{"formula": "tetragonal PdIn4(101) surface", "sg": "P4/nbm", "case": "4.3 Å slab", "xc": "DFT-PBEsol", "nearest-neighbor distance averaged over all atoms [Å]": 2.680, "slab thickness between the outermost nuclei [Å]": 4.492, "shortest interatomic distance d_min [Å]": 2.639}
{"formula": "NaBa2RuO6", "sg": "Fm-3m", "case": "(110) surface, 5.8 Å film", "xc": "DFT-r2SCAN", "nearest-neighbor distance averaged over all atoms [Å]": 2.069, "slab thickness between the outermost nuclei [Å]": 5.029, "shortest interatomic distance d_min [Å]": 1.765}
{"formula": "tetragonal YOs2Si2(100) surface", "sg": "I4/mmm", "case": "6.2 Å slab", "xc": "DFT-r2SCAN", "nearest-neighbor distance averaged over all atoms [Å]": 2.510, "slab thickness between the outermost nuclei [Å]": 4.265, "shortest interatomic distance d_min [Å]": 2.324}
{"formula": "ZrAuIn", "case": "thin (10-10)-oriented layer, roughly 12 angstroms thick, using the ordered phase's crystallographic axes, outermost gold atoms replaced by copper", "xc": "DFT-PBEsol", "nearest-neighbor distance averaged over all atoms [Å]": 2.724, "out-of-plane distance between the outermost atoms [Å]": 10.59, "substituent–host NN distance in the slab [Å]": 2.606}
{"formula": "Sc2Ni6Si", "case": "thin (100)-oriented layer, roughly 8 angstroms thick, using the ordered phase's crystallographic axes, outermost nickel atoms replaced by platinum", "xc": "DFT-PBEsol", "nearest-neighbor distance averaged over all atoms [Å]": 2.369, "out-of-plane distance between the outermost atoms [Å]": 7.881, "substituent–host NN distance in the slab [Å]": 2.347}
{"formula": "CuGa2AsTe2", "sg": "I-4m2", "case": "(100) surface, 10.4 Å film", "xc": "DFT-r2SCAN", "nearest-neighbor distance averaged over all atoms [Å]": 2.498, "slab thickness between the outermost nuclei [Å]": 8.894, "shortest interatomic distance d_min [Å]": 2.379}
{"formula": "Mn2Fe3Al4", "case": "thin (10-10)-oriented layer, roughly 14 angstroms thick, using the ordered phase's crystallographic axes, outermost aluminum atoms replaced by indium", "xc": "DFT-PBEsol", "nearest-neighbor distance averaged over all atoms [Å]": 2.392, "out-of-plane distance between the outermost atoms [Å]": 14.19, "substituent–host NN distance in the slab [Å]": 2.585}
{"formula": "HfGe2", "case": "(100) film, about 8 Å thick, with Sn for the outermost Ge", "xc": "DFT-PBEsol", "nearest-neighbor distance averaged over all atoms [Å]": 2.711, "out-of-plane distance between the outermost atoms [Å]": 6.880, "substituent–host NN distance in the slab [Å]": 3.062}
{"formula": "tetragonal LaMn2GeSi(100) surface", "sg": "I4mm", "case": "6.0 Å slab", "xc": "DFT-PBEsol", "nearest-neighbor distance averaged over all atoms [Å]": 2.469, "slab thickness between the outermost nuclei [Å]": 4.091, "shortest interatomic distance d_min [Å]": 2.265}
{"formula": "monoclinic ordered W0.4Mo0.6S1.8Se0.2", "sg": "Cm", "case": "nanosheet, N = 2 layers", "xc": "r²SCAN+D3(BJ)", "nearest-neighbor distance averaged over all atoms [Å]": 2.408, "out-of-plane distance between the outermost atoms [Å]": 9.554, "average interlayer spacing [Å]": 6.230}
{"formula": "monoclinic VNbO4(001) surface", "sg": "P2/c", "case": "7.5 Å slab", "xc": "DFT-HSE06", "nearest-neighbor distance averaged over all atoms [Å]": 1.896, "slab thickness between the outermost nuclei [Å]": 6.622, "shortest interatomic distance d_min [Å]": 1.812}
{"formula": "triclinic Cu7GaAl4(001) surface", "sg": "P-1", "case": "12.6 Å slab", "xc": "DFT-r2SCAN", "nearest-neighbor distance averaged over all atoms [Å]": 2.543, "slab thickness between the outermost nuclei [Å]": 10.90, "shortest interatomic distance d_min [Å]": 2.487}
{"formula": "orthorhombic PdPt3Ge2(110) surface", "sg": "Pmc2_1", "case": "9.9 Å slab", "xc": "DFT-r2SCAN", "nearest-neighbor distance averaged over all atoms [Å]": 2.438, "slab thickness between the outermost nuclei [Å]": 8.829, "shortest interatomic distance d_min [Å]": 2.358}
{"formula": "orthorhombic Hf4O(110) surface", "sg": "Fdd2", "case": "14.9 Å slab", "xc": "DFT-r2SCAN", "nearest-neighbor distance averaged over all atoms [Å]": 2.233, "slab thickness between the outermost nuclei [Å]": 14.10, "shortest interatomic distance d_min [Å]": 2.157}
{"formula": "monoclinic Fe7Ni3(100) surface", "sg": "C2/m", "case": "12.6 Å slab", "xc": "DFT-PBEsol", "nearest-neighbor distance averaged over all atoms [Å]": 2.434, "slab thickness between the outermost nuclei [Å]": 11.31, "shortest interatomic distance d_min [Å]": 2.409}
{"formula": "monoclinic ordered CdS0.2Se0.4Te0.4(010) surface", "sg": "Cm", "case": "8.8 Å slab", "xc": "DFT-HSE06", "nearest-neighbor distance averaged over all atoms [Å]": 2.606, "slab thickness between the outermost nuclei [Å]": 7.354, "shortest interatomic distance d_min [Å]": 2.481}
{"formula": "tetragonal MgSc2Ir(110) surface", "sg": "P4/mmm", "case": "13.2 Å slab", "xc": "DFT-r2SCAN", "nearest-neighbor distance averaged over all atoms [Å]": 2.786, "slab thickness between the outermost nuclei [Å]": 11.55, "shortest interatomic distance d_min [Å]": 2.603}
{"formula": "monoclinic HfSnSe4", "sg": "P2_1/m", "case": "nanosheet, 1-layer", "xc": "HSE06+D3", "nearest-neighbor distance averaged over all atoms [Å]": 2.657, "out-of-plane distance between the outermost atoms [Å]": 3.284, "lattice constant a [Å]": 3.771, "b [Å]": 13.15}
{"formula": "wurtzite-derived Mg2SbN3(110) surface", "sg": "Cmc2_1", "case": "15.4 Å slab", "xc": "DFT-HSE06", "nearest-neighbor distance averaged over all atoms [Å]": 1.982, "slab thickness between the outermost nuclei [Å]": 13.65, "shortest interatomic distance d_min [Å]": 1.901}
{"formula": "Hf3Pd2NiGaAl2", "sg": "Amm2", "case": "(010) surface, 18.2 Å film", "xc": "DFT-r2SCAN", "nearest-neighbor distance averaged over all atoms [Å]": 2.606, "slab thickness between the outermost nuclei [Å]": 16.69, "shortest interatomic distance d_min [Å]": 2.452}
{"formula": "monoclinic MnCoNiSe3", "sg": "P2_1/m", "case": "nanosheet, 1-layer", "xc": "r²SCAN+rVV10", "remark": "doubtful", "nearest-neighbor distance averaged over all atoms [Å]": 2.367, "out-of-plane distance between the outermost atoms [Å]": 3.387, "lattice constant a [Å]": 3.491, "b [Å]": 10.53}
{"formula": "Sr2FeAuO6", "sg": "R-3", "case": "(11-20) surface, 8.4 Å film", "xc": "DFT-r2SCAN", "remark": "not the ground state", "nearest-neighbor distance averaged over all atoms [Å]": 1.980, "slab thickness between the outermost nuclei [Å]": 8.029, "shortest interatomic distance d_min [Å]": 1.707}
{"formula": "CrCo2Ge Heusler alloy(110) surface", "case": "6.0 Å slab", "xc": "DFT-PBEsol", "nearest-neighbor distance averaged over all atoms [Å]": 2.378, "slab thickness between the outermost nuclei [Å]": 4.173, "shortest interatomic distance d_min [Å]": 2.289}
{"formula": "Zr6AuAg", "sg": "I4/mmm", "case": "(100) surface, 6.7 Å film", "xc": "DFT-r2SCAN", "nearest-neighbor distance averaged over all atoms [Å]": 2.963, "slab thickness between the outermost nuclei [Å]": 4.558, "shortest interatomic distance d_min [Å]": 2.843}